Calculated properties

Task: estimate the DFT (LDA) result for orthorhombic TiHfSr$_{2}$O$_{6}$ in Amm2 (+1.5% (001) biaxial strain, out-of-plane dimension fixed) (remark: doubtful).
Answer: harmonic average of the effective mass of holes over crystal directions 1.519 mₑ

Task: estimate the LDA+U result for monoclinic Ti$_{2}$SrBaO$_{6}$ in Pm (+3% strain along the [100] axis, no transverse cell relaxation) (remark: doubtful).
Answer: harmonic average of the effective mass of holes over crystal directions 1.259 mₑ

Q: What does DFT (LDA) give for monoclinic SnGe$_{3}$Se$_{4}$ in Pm (+2% strain along the [100] axis, no transverse cell relaxation) (remark: doubtful)?
A: The harmonic average of the effective mass of holes over crystal directions is 0.386 mₑ.

Task: estimate the DFT-PBEsol result for cubic perovskite AlYO$_{3}$ in Pm$\bar{3}$m.
Answer: harmonic average of the effective mass of holes over crystal directions 0.727 mₑ, G$_{H}$ 148.2 GPa, aggregate Young's modulus Y (VRH) 361.9 GPa, elastic stiffness c11 404.7 GPa and elastic stiffness c12 122.0 GPa

Q: What does DFT-PBEsol give for tetragonal MgNaKF$_{4}$ in I4mm (ε$_{biax}$ = -2.4% in the (001) plane) (remark: doubtful)?
A: The harmonic average of the effective mass of holes over crystal directions is 3.794 mₑ.

Task: estimate the rev-vdW-DF2 result for monoclinic PtHfS$_{4}$ in P2/m (uniaxially strained by -0.8% along [001]).
Answer: harmonic average of the effective mass of holes over crystal directions 0.556 mₑ

Q: What does DFT-PBE give for β-quartz SiO$_{2}$ (ε$_{biax}$ = +4.5% in the (0001) plane) (remark: doubtful)?
A: The harmonic average of the effective mass of holes over crystal directions is 2.693 mₑ.

Task: estimate the revPBE result for cubic SiC$_{7}$ in P$\bar{4}$3m.
Answer: harmonic average of the effective mass of holes over crystal directions 0.407 mₑ

Task: estimate the LDA+U result for orthorhombic TiZrPb$_{2}$O$_{6}$ in Pmm2 (remark: doubtful).
Answer: harmonic average of the effective mass of holes over crystal directions 0.493 mₑ

Task: estimate the GLLB-SC result for YScAlInN4 in Cm.
Answer: harmonic average of the effective mass of holes over crystal directions 0.832 mₑ

Task: estimate the GLLB-SC result for monoclinic Al$_{3}$GaAs$_{3}$Sb in Cm (+4.5% shear deformation between [001] and [010]).
Answer: harmonic average of the effective mass of holes over crystal directions 0.230 mₑ

Task: estimate the rev-vdW-DF2 result for trigonal MoWSe$_{2}$Te$_{2}$ in P3m1 (+2% (0001) biaxial strain, out-of-plane dimension fixed).
Answer: harmonic average of the effective mass of holes over crystal directions 0.974 mₑ and ⟨σ$_{∥}$⟩ (tension positive) 3.455 GPa

Q: What does DFT-PBE give for KSrCO3F in P-6m2 (remark: doubtful)?
A: The harmonic average of the effective mass of holes over crystal directions is 2.003 mₑ.

Q: What does DFT-PBEsol give for CdMgGa4O8 in F-43m (+2% biaxial strain in the (001) plane) (remark: doubtful)?
A: The harmonic average of the effective mass of holes over crystal directions is 1.046 mₑ.

Q: What does DFT-PBEsol give for tetragonal Sn$_{2}$GeSiO$_{8}$ in I$\bar{4}$ (ε$_{biax}$ = +1.6% in the (110) plane) (remark: doubtful)?
A: The harmonic average of the effective mass of holes over crystal directions is 0.984 mₑ.

Q: What does PW91 give for tetragonal WSO$_{6}$ in P4mm (remark: doubtful)?
A: The harmonic average of the effective mass of holes over crystal directions is 1.456 mₑ.

Q: What does DFT-PBE give for Cd3SeTe2 in Cm (+0.5% uniaxial strain along [001])?
A: The harmonic average of the effective mass of holes over crystal directions is 0.146 mₑ.

Q: What does DFT-r2SCAN give for rock-salt BaSe in Fm-3m (+3.6% uniaxial strain along [111])?
A: The harmonic average of the effective mass of holes over crystal directions is 0.538 mₑ, the energy difference ΔE with respect to the unstrained lattice is 6.627 meV atom⁻¹ and the uniaxial tensile stress (negative in compression) is 1.667 GPa.

Q: What does revPBE give for Pb2TiSnO6 in I4mm?
A: The harmonic average of the effective mass of holes over crystal directions is 0.629 mₑ.

Task: estimate the DFT-r2SCAN result for an atomically thin sheet of Ga$_{2}$SeS (strained +3% along both in-plane axes) (remark: doubtful).
Answer: harmonic average of the effective mass of holes over crystal directions 2.265 mₑ

Task: estimate the DFT-PBE result for HfZrTi2O8 in Pm.
Answer: harmonic average of the effective mass of holes over crystal directions 4.180 mₑ

Task: estimate the GLLB-SC result for orthorhombic Sn$_{3}$SiO$_{8}$ in Cmmm.
Answer: harmonic average of the effective mass of holes over crystal directions 1.742 mₑ

Q: What does DFT-PBE give for monoclinic Ga$_{2}$AlScN$_{4}$ in Pm (remark: doubtful)?
A: The harmonic average of the effective mass of holes over crystal directions is 0.601 mₑ.

Q: What does DFT-PBE give for monoclinic Sn$_{2}$CSiO$_{8}$ in C2 (+3% (100) biaxial strain, out-of-plane dimension fixed) (remark: doubtful)?
A: The harmonic average of the effective mass of holes over crystal directions is 8.442 mₑ.

Q: What does DFT-r2SCAN give for MgCd4ZnTe6 in Cm?
A: The harmonic average of the effective mass of holes over crystal directions is 0.256 mₑ.

Task: estimate the AM05 result for trigonal Ga$_{3}$AlN$_{4}$ in P3m1 (uniaxially strained by -0.75% along [11$\bar{2}$0]).
Answer: harmonic average of the effective mass of holes over crystal directions 0.509 mₑ, energy difference ΔE with respect to the unstrained lattice 0.563 meV atom⁻¹ and uniaxial tensile stress (negative in compression) -2.179 GPa

Q: What does DFT-r2SCAN give for In3AlB2N6 in Cm?
A: The harmonic average of the effective mass of holes over crystal directions is 0.429 mₑ.

Task: estimate the DFT-PBEsol result for monoclinic ZrHfO$_{4}$ in Pc (ε$_{biax}$ = -1% in the (100) plane) (remark: doubtful).
Answer: harmonic average of the effective mass of holes over crystal directions 2.529 mₑ

Task: estimate the mBJ result for Rb2PbSnF6 in P4/mmm (on the lattice of Cs2PbSnF6).
Answer: harmonic average of the effective mass of holes over crystal directions 0.383 mₑ

Q: What does DFT-PBE give for trigonal SnSiO$_{4}$ in P$\bar{3}$m1 (remark: doubtful)?
A: The harmonic average of the effective mass of holes over crystal directions is 2.416 mₑ.

Q: What does DFT-PBEsol give for rhombohedral Al$_{5}$P$_{3}$As$_{2}$ in R3m (ε$_{biax}$ = +1.5% in the (0001) plane)?
A: The harmonic average of the effective mass of holes over crystal directions is 0.293 mₑ, the energy difference ΔE with respect to the unstrained lattice is 5.035 meV atom⁻¹ and the ⟨σ$_{∥}$⟩ (tension positive) is 2.514 GPa.

Q: What does DFT-PBE give for an atomically thin sheet of Sn$_{3}$ZrS$_{8}$?
A: The harmonic average of the effective mass of holes over crystal directions is 0.378 mₑ.